Simulation summary

Ni₂GeSi (Pmn2₁) / LDA / magnetic moment 0.00 μB per atom
MgBe₂(PO₄)₂ (R3) / r2SCAN / volume 10.7 Å³ per atom
Hf₁₁N₁₂ (P3̄m1) / r2SCAN / shear modulus 127 GPa / Young's modulus 326 GPa
GaGeSb (P3̄m1) / r²SCAN+rVV10 / mean energy of a set of vacancies 2.12 eV
Ba₂CaSnTe₄ (Ama2) / HSE06 / calculated least direct gap 1.85 eV / calculated band gap with spin-orbit coupling 1.75 eV / density 5.04 g/cm³ / energy above competing phases 35 meV/atom
CsSc4Ir12Zn2Sn2 (P4/mmm) / r2SCAN / density 13.04 g/cm³ / energy above competing phases 78 meV/atom / cohesive energy 5.86 eV/atom / states at Fermi level 0.61 per eV per atom
Lu₃AlO₆ (Cmc2₁) / r2SCAN / density 8.67 g/cm³ / energy above competing phases 29 meV/atom / cohesive energy 7.03 eV/atom
Ti2W2C3N (P63/mmc) / r2SCAN / formation energy -0.83 eV per atom
La₄YON₄ (I4/m) / r²SCAN+rVV10 / volume 17.4 Å³ per atom
InAsTe₃ (P2₁/m) / r²SCAN+rVV10 / elongation of the equilibrium shape 1.09 / flatness of the equilibrium shape 2.04 / share of the equilibrium shape on its main form of face 43 % / mean surface energy of the equilibrium shape 0.28 J/m² / formation energy of a 5 nm particle -0.118 eV per atom / sphericity of the equilibrium shape 0.84
ScV2O4 (I41/amd) / r2SCAN / density 4.45 g/cm³ / energy above competing phases 34 meV/atom / cohesive energy 6.48 eV/atom / states at Fermi level 0.15 per eV per atom
Th₂CoSi₃ (Fmmm) / r2SCAN / shear modulus 83 GPa / Young's modulus 206 GPa